DFT results

Task: estimate the r2SCAN+rVV10 result for Cs3KAu2Sb2 [Pm].
Answer: electron m* (∥ b) 0.39 m0, electron mass 2° off the a-axis 0.57 m0 and electron effective mass in a direction tilted 2 degrees from the perpendicular to the ab plane 0.80 m0

Q: What does r2SCAN+U+rVV10 give for Br5ClK2Mo [C2, no. 5]?
A: The effective mass of holes at 2° to the a-axis is 1.3 m0, the hole effective mass along [010] is 1.4 m0 and the effective hole mass along a direction tilted 2° from the normal to the a–b plane is 4.6 m0.

Q: What does DFT-r2SCAN give for Au2CuZn2Zr [P-3m1, no. 164]?
A: The real part of the relative permittivity at 633 nm is -4.8 and the imaginary dielectric function ε2(633 nm) is 13.

Task: estimate the DFT-r2SCAN result for Li3O8PtRh3 [R-3m, no. 166].
Answer: cell volume per atom 10.2 Å³/atom

Task: estimate the DFT-r2SCAN result for CsH3KLi [P21/m, no. 11].
Answer: hole effective mass mh* at 17° to the [10−1] axis 2.9 m0, hole effective mass along [010] 3.2 m0 and hole effective mass mh* at 19° to the [101] axis 14 m0

Q: What does DFT-r2SCAN give for InNiSc [P-62m, no. 189]?
A: The shear modulus G is 40.3 GPa, the E-modulus is 107 GPa, the Poisson's ratio ν is 0.33, the mass density is 6.86 g/cm³, the bulk modulus B is 105 GPa and the AU is 1.0.

Task: estimate the DFT-r2SCAN result for Al2Ga2Zn3 [P-1, no. 2].
Answer: zz component of the Ga electric-field-gradient tensor in its principal axis system 5.25 ×10²¹ V/m², asymmetry parameter η of the Ga EFG tensor 0.66, Ga quadrupolar coupling constant CQ (absolute value) 21.7 MHz, highest pure quadrupole resonance frequency of gallium 11.6 MHz, zz component of the Al electric-field-gradient tensor in its principal axis system 1.12 ×10²¹ V/m² and asymmetry parameter η of the Al EFG tensor 0.84

Task: estimate the DFT-r2SCAN result for Ca2AgIn3 [Pmm2].
Answer: ratio of absorption cross-section to particle volume for a small sphere suspended in water at wavelengths of 400 to 700 nm 22 μm²/μm³ and ratio of absorption cross-section to particle volume for a small sphere suspended in water at wavelengths of 700 to 1350 nm 3.4 μm²/μm³

Task: estimate the DFT-r2SCAN result for SrPdSn3 [I4mm].
Answer: plasma energy ħω_p 4.51 eV, RMS Fermi velocity 7.65 ×10⁵ m/s, resistivity–mean free path product (ρλ) 20.0 ×10⁻¹⁶ Ω m², min. plasma freq. 3.86 eV, maximum Drude plasma frequency 4.80 eV and product of resistivity and electron mean free path along the most favourable axis 18.3 ×10⁻¹⁶ Ω m²

Task: estimate the DFT-r2SCAN result for Nb2VSb [Ama2].
Answer: elastic stiffness C11 306 GPa, elastic stiffness C12 94.1 GPa, elastic stiffness C13 97.3 GPa, elastic stiffness C22 278 GPa, elastic stiffness C23 133 GPa and elastic stiffness C33 280 GPa

Q: What does DFT-r2SCAN give for Cu2Hf3Ru [P4/mmm, no. 123]?
A: The mean atoms-in-molecules (AIM) basin volume for Hf is 14.5 Å³, the mean atoms-in-molecules (AIM) basin volume for Ru is 21.5 Å³ and the mean atoms-in-molecules (AIM) basin volume for Cu is 17.9 Å³.

Task: estimate the DFT-r2SCAN result for Fe2Ni5Al [I4/mmm].
Answer: bulk elastic modulus 193 GPa

Q: What does DFT-r2SCAN give for Ba3Ge2Sn2 [Immm, no. 71]?
A: The avg. Bader charge (Ba) is 1.18 e, the avg. Bader charge (Sn) is -0.92 e and the avg. Bader charge (Ge) is -0.84 e.

Q: What does DFT-r2SCAN give for Ag2InMg4Pd [R-3m, no. 166]?
A: The L* is 92, the a* (CIELAB colour) is -2, the b* (CIELAB color) is 1 and the chroma C* is 2.

Q: What does DFT-r2SCAN give for Al5Ba [P6/mmm, no. 191]?
A: The Ba 5p electron count per atom (filled states) is 5.9, the EF-referenced center of mass of the occupied Ba 5p partial DOS is -13.57 eV, the Al 3p electron count per atom (filled states) is 2.3 and the EF-referenced center of mass of the occupied Al 3p partial DOS is -3.41 eV.

Task: estimate the DFT-r2SCAN result for AsS6Y3 [Cmc21, no. 36].
Answer: formation energy relative to the convex hull 62 meV/atom, E_coh 5.08 eV per atom and mass density 3.71 g/cm³

Q: What does DFT-r2SCAN give for InNi4Si [Pmc21, no. 26]?
A: The unscreened intraband plasma energy is 2.86 eV, the unscreened plasma energy (minimum over polarisation directions) is 2.31 eV, the lowest plasmon energy is 17.25 eV, the localized surface plasmon resonance quality factor −ε1/ε2 at 633 nm is 0.30, the opaque-surface solar absorptance α_sol is 40 % and the visible light transmittance of a 10 nm film is 30 %.

Task: estimate the DFT-r2SCAN result for AgAuCa6 [I4/mmm, no. 139].
Answer: avg. Bader charge (Ca) 0.67 e, avg. Bader charge (Ag) -1.88 e and avg. Bader charge (Au) -2.14 e

Task: estimate the r2SCAN+U result for CdCoF6Li [C2/c, no. 15].
Answer: formation enthalpy -2.51 eV per atom

Q: What does DFT-r2SCAN give for DyMn6Sn6 [P6/mmm, no. 191] (remark: 4f moments left out)?
A: The slope of ln(magnetic moment) vs. ln(volume) is 0.89 and the bulk modulus B is 63.1 GPa.

Q: What does DFT-r2SCAN give for N4Sc3Ta [Cmmm, no. 65]?
A: The N_3d(EF) of Sc in states/(eV·Sc atom) is 0.25, the N_5d(EF) of Ta in states/(eV·Ta atom) is 0.57 and the N_2p(EF) of N in states/(eV·N atom) is 0.079.

Q: What does DFT-r2SCAN give for NbRhZn2 [F-43m, no. 216]?
A: The Nb–Rh nearest-neighbor distance is 2.67 Å, the Nb–Zn nearest-neighbor distance is 2.67 Å and the Rh–Zn nearest-neighbor distance is 2.67 Å.

Task: estimate the r2SCAN+rVV10 result for Tm2GeI2 [R-3m].
Answer: centroid of the occupied I 5p PDOS (E_VBM = 0) -3.63 eV

Q: What does DFT-r2SCAN give for Fe9Si2Zn [I4/mmm, no. 139]?
A: The ratio of absorption cross-section to particle volume for a small sphere suspended in water at wavelengths of 400 to 700 nm is 15 μm²/μm³ and the ratio of absorption cross-section to particle volume for a small sphere suspended in water at wavelengths of 700 to 1350 nm is 6.4 μm²/μm³.